First-principles data

When the complex formed by a Si vacancy defect and a Cl dopant on a C site in 4H-carborundum (4H polytype, charge 0, spin 1/2, on the hexagonal site of C and the quasi-cubic site of Si, about C1 symmetry, nucleus: C with 3 Si at 1.79 to 1.80 Å, 3.37 Å from the atom with the most spin) is calculated with PBEsol on HSE06 geometries, the isotropic ¹³C hyperfine coupling a is 32.9 MHz, the axial ¹³C hyperfine coupling b (A∥ = a + 2b) is 19.2 MHz and the net spin on the atom (in its Voronoi cell) is 0.216 electrons.

When interstitial C next to interstitial H in C in Fd-3m (charge 0, spin 1/2, about Cs symmetry, nucleus: C with 3 C at 1.32 to 1.42 Å, part of the defect and with the most spin) is calculated with PBEsol on HSE06 geometries, the isotropic ¹³C hyperfine coupling a is 53.4 MHz, the axial ¹³C hyperfine coupling b (A∥ = a + 2b) is 73.3 MHz and the net spin on the atom (in its Voronoi cell) is 0.608 electrons.